DFT results

Compound & Space group & Theory & Remark & Result \\
\hline
AgPt$_2$Se$_3$ & P$\bar{3}$m1, trigonal & r2SCAN+rVV10 & - & shear modulus G 26 GPa; Young's modulus 69 GPa \\
CuFeO(PO$_4$) & Pnma, orthorhombic & r2SCAN & not an altermagnet & current spin polarization along the optimal direction 0.00 %; largest altermagnetic splitting between spin-up and spin-down bands 0.00 eV; mean altermagnetic spin-splitting energy ⟨ΔE⟩ 0.000 eV \\
(10$\bar{1}$1) Ta$_5$Ga$_2$C$_3$ surface & R$\bar{3}$m, rhombohedral & r2SCAN & - & specific surface energy 2.4 J/m2 \\
ordered Hf$_{0.5}$Zr$_{2.5}$N$_2$ & C2/m, monoclinic & r2SCAN & - & theoretical density 7.93 g/cm³; decomposition energy ΔE$_d$ (compound minus competing phases) 52 meV per atom; atomisation energy per atom 6.96 eV atom⁻¹; D(E$_F$) 0.48 per eV per atom \\
Ac$_3$CoO$_6$ & Cmc2$_1$, orthorhombic & HSE06 & - & calculated energy gap 3.3 eV \\
CaCoC2 & Amm2 & r2SCAN & - & formation energy -0.1 eV atom⁻¹ \\
Ba3SrSn2O6 & P-3m1 & G0W0@r2SCAN & - & calculated minimum direct gap minus fundamental gap from G0W0, excluding exciton binding 0.39 eV \\
Sr$_3$SiO$_5$ & I4/mcm, tetragonal & diffusion Monte Carlo on cohesion (with LDA's fixed nodes) & - & DMC cohesive energy 5.88 eV atom⁻¹ \\
LiCaI$_3$ & P2$_1$/m, monoclinic & HSE06 & - & calculated energy gap 4.8 eV \\
PrSn2 & Cmmm & r2SCAN+rVV10 & - & K$_0$ 59 GPa \\
MgBe$_2$Te$_3$ & Cc, monoclinic & diffusion Monte Carlo on cohesion (with LDA's fixed nodes, against r2SCAN+rVV10) & - & diffusion Monte Carlo correction to the cohesive energy -0.20 eV atom⁻¹ \\
Cu$_3$Ge & P6$_3$/mmc, hexagonal & r2SCAN & - & volume 12 Å³ per atom \\
Sr$_3$Sc$_4$O$_9$ & R3, rhombohedral & r2SCAN & - & theoretical density 4.45 g/cm³; decomposition energy ΔE$_d$ (compound minus competing phases) 39 meV per atom; atomisation energy per atom 6.47 eV atom⁻¹ \\
ErAsTe & Pnma, orthorhombic & HSE06 & 4f levels left out & calculated energy gap 0.6 eV \\
MgCN2 & R-3m & r2SCAN & - & calculated minimum direct band gap 5.19 eV \\
Zr$_3$S & Cmcm, orthorhombic & r2SCAN & - & K$_0$ 123 GPa \\